optB88-vdW//rev-vdW-DF2 predicts that the reaction SiBr3CH3* → SiBr2CH3* + Br* on Si-terminated C49-TiSi2(021) (axes a < c < b) (remark: not checked against measurements) has a reaction energy (each species adsorbed separately) of -1.18 eV.
HSE06-D3(BJ)//r²SCAN+rVV10 gives the ligand transfer F* + HCl → Cl* + HF, which hands Cl to a top Ga atom (originally bonded to 5 F) on GaF3(01-12) surface at its five-coordinated site (in-plane supercell area: 2.01 nm2) (remark: not checked against measurements; the ligand ends on another atom) a reaction energy (from the separated reactants to the separated products) of -0.31 eV.
optB88-vdW//rev-vdW-DF2 predicts that 1,3-cyclohexadiene dissociation (C6H8* → cyclo-CH2CHCHCHCHCH* + H*) on Ru(10-15) (chd: 1,3-cyclohexadiene) (remark: not checked against measurements) has a reaction energy (each species adsorbed separately) of -0.36 eV.
ωB97M-V//r²SCAN+rVV10 gives the etch step (*Si)2SiF2 + F2(g) → (*Si)SiF3 + *SiF (F2 breaking the Si-Si back bond; once the site has reacted with 1 HF) on Si(111) with every top Si atom bearing a single H (in-plane supercell area: 1.15 nm2) (remark: not checked against measurements; a ligand bridges two atoms, which the equation doesn't show; other bonds change too) a reaction energy (from the separated reactants to the product) of -6.11 eV.
rev-vdW-DF2 gives the reaction CHCC* → CH* + C2* on Mo(110) (remark: not checked against measurements) a reaction energy (each species adsorbed separately) of -0.85 eV.
rev-vdW-DF2 gives CH2NH(ads) → CH2N(ads) + H(ads) on Si-terminated CoSi2(111) (remark: not checked against measurements) a reaction energy (each species adsorbed separately) of 0.15 eV.
RPBE//r²SCAN+rVV10 gives the reaction Hf(NO3)4 → HfN3O10* + O* + NO* (in which further bonds part too) on clean tungsten (110) surface (1.13 nm² periodic slab model) (remark: not checked against measurements; other bonds change too) a reaction energy (from the separated reactants to the adsorbed products) of -7.60 eV.
optB88-vdW//rev-vdW-DF2 predicts that the surface reaction CHNH2(a) → CHNH(a) + H(a) on the Si termination of TiSi(210) (unit cell axes b < c < a) (remark: not checked against measurements) has a reaction energy (each species adsorbed separately) of 0.24 eV.
optB88-vdW//rev-vdW-DF2 gives the step in which adsorbed Al(C2H5)3 and adsorbed CuCl react to give adsorbed Al(C2H5)3Cl and adsorbed Cu on Al-terminated θ-CuAl2(001) (remark: this method puts whole depositions too far uphill; the surface itself rearranges) a reaction energy (each species adsorbed separately) of -0.02 eV.
optB88-vdW//rev-vdW-DF2 predicts that CH3NCH* → CH3N* + CH* on Al-terminated Al3Ta(110) (remark: not checked against measurements) has a reaction energy (each species adsorbed separately) of -0.72 eV.
optB88-vdW//rev-vdW-DF2 gives the reaction Si2H6* → SiH3SiH2* + H* on Ni/Si-terminated NiSi(111) precovered with 2.6 Si per nm² (1.16 nm² cell) (remark: not checked against measurements) a reaction energy (each species adsorbed separately) of -0.75 eV.
r²SCAN+rVV10//rev-vdW-DF2 gives bond cleavage in Mo(NH2)(CO)2* yielding Mo(NH)(CO)2* and H* on the Mo/N-terminated (001) facet of β-phase Mo2N (remark: this method puts whole depositions too far uphill; the surface itself rearranges) a reaction energy (each species adsorbed separately) of 0.46 eV.
rev-vdW-DF2 gives the elementary step Ir(cyclo[CH2CHCHCHCHCH])(ads) → Ir(ads) + cyclo[CH2CHCHCHCHCH](ads) on the Ir(211) surface (remark: this method puts whole depositions too far uphill) a reaction energy (each species adsorbed separately) of -0.04 eV.
optB88-vdW//r²SCAN+rVV10 gives the reaction O-H* + Hf(NEtMe)4 → O-Hf(NEtMe)3* + HNEtMe (Hf(NEtMe)4 = tetrakis(ethylmethylamido)hafnium) at a full inhibitor layer of trimethoxy(propyl)silane (bound by Si(nPr)(OMe)3 + H* → SiC5H13O2* + CH4O; 2.8 per nm²), less one molecule per cell, on a-SiO2 (4.1 OH/nm²) (1.45 nm² periodic slab model) (remark: not checked against measurements; one patch of a glass that a learned potential made; the slab has a lower form) a reaction energy (from the separated reactants to the adsorbed products) of -1.85 eV and a reaction energy (from the separated reactants to the separated products) of -0.96 eV.
RPBE//rev-vdW-DF2 predicts that the reaction HF* → F* + H* on Si-terminated PtSi(011) (axes b < a < c) (remark: not checked against measurements) has a reaction energy (each species adsorbed separately) of -2.17 eV.
rev-vdW-DF2 predicts that *HCO → *CH + *O on the Al/Ni-terminated NiAl(110) facet (remark: not checked against measurements) has a reaction energy (each species adsorbed separately) of -1.03 eV.
optB88-vdW//r²SCAN+rVV10 gives the reaction Ru(tmm)(CO)3 → Ru(tmm)(CO)2* + CO (Ru(tmm)(CO)3 = tricarbonyl(trimethylenemethane)ruthenium) at a full inhibitor layer of pivalic acid (bound by tBuCOOH + NH2* → C5H9O2* + NH3; 3.4 per nm²), less one molecule per cell, on a-Si3N4 with 4.3 NH2/nm² and 4.3 NH/nm² (1.16 nm² periodic slab model) (remark: not checked against measurements; its edge-sharing tetrahedra may be unusually reactive; one patch of a glass that a learned potential made; the slab has a lower form) a reaction energy (from the separated reactants to the adsorbed products) of 0.94 eV and a reaction energy (from the separated reactants to the separated products) of 0.96 eV.
r²SCAN+rVV10 predicts that the reaction [C6H5S]* + Ru(tmm)(CO)3 → [C6H5S]Ru(tmm)(CO)2* + CO (Ru(tmm)(CO)3 = tricarbonyl(trimethylenemethane)ruthenium) at a full inhibitor layer of benzenethiol (bound by PhSH → C6H5S* + ½ H2; 2.8 per nm²) on clean TiN (100) facet (1.78 nm² periodic slab model) (remark: not checked against measurements; the separated products may be too high) has a reaction energy (from the separated reactants to the separated products) of 0.85 eV.
r²SCAN+rVV10 predicts that the reaction SiH2Cl* → SiH2* + Cl* (decomposition of an adsorbed fragment; the group's Cl moves to a surface Si atom that is three or more bonds from its site, and its Si atom bonds to a surface Si atom that is two bonds from its site) at the two atoms of one dimer (Si-SiH2Cl and Ge-Cl) on otherwise bare Si(001)-(2×1) (2.36 nm² simulation cell) (remark: not checked against measurements; a state with two lone dangling bonds may have a lower, spin-polarized form) has a reaction energy of -0.67 eV.
rev-vdW-DF2 gives the surface reaction RhF2(ads) + H(ads) → RhF(ads) + HF(ads) on Rh(111) (remark: this method puts whole depositions too far uphill) a reaction energy (each species adsorbed separately) of 0.43 eV.
RPBE//rev-vdW-DF2 predicts that breakdown of CHCHCC already adsorbed on copper (111) into CHCC* and CH* (remark: not checked against measurements) has a reaction energy (each species adsorbed separately) of 1.65 eV.
r²SCAN+rVV10 predicts that the reaction EtOH → C2H5O* + H* (by C-H scission; EtOH = ethanol) on clean cobalt (0001) surface (0.84 nm² periodic slab model) (remark: not checked against measurements) has a reaction energy (from the separated reactants to the adsorbed products) of -0.70 eV.
RPBE//rev-vdW-DF2 predicts that the dissociation of (CH3)3CN* into CH3C(CH2)(CH3)N* and H* on Si-terminated hexagonal MoSi2(10-11) (remark: not checked against measurements) has a reaction energy (each species adsorbed separately) of 0.37 eV.
r²SCAN+rVV10//rev-vdW-DF2 predicts that the dissociation of AlH(N(CH3)3)* into Al(N(CH3)3)* and H* on Al/Sc-terminated Al3Sc(111) (remark: this method puts whole depositions too far uphill) has a reaction energy (each species adsorbed separately) of -0.46 eV.
RPBE//r²SCAN+rVV10 gives the reaction O-H* + SiMe3(NMe2) → O-SiMe3* + HNMe2 (first ligand exchange) on hydroxylated monoclinic HfO2(-111) with 2.3 terminal and 2.3 bridging OH/nm² (1.31 nm² simulation cell) (remark: not checked against measurements; other bonds change too) a reaction energy (from the separated reactants to the separated products) of -0.36 eV, a reaction energy (from the separated reactants to the adsorbed products, before desorption) of 0.13 eV and a desorption energy of the gaseous product of -0.49 eV.
r²SCAN+rVV10//rev-vdW-DF2 predicts that Co(CH2CHCH2)* + H* → Co* + CH3CHCH2* on Co/Si-terminated CoSi(100) (remark: this method puts whole depositions too far uphill; the energy of spin polarization is rev-vdW-DF2's; the slab's lower magnetic state isn't used) has a reaction energy (each species adsorbed separately) of 0.71 eV.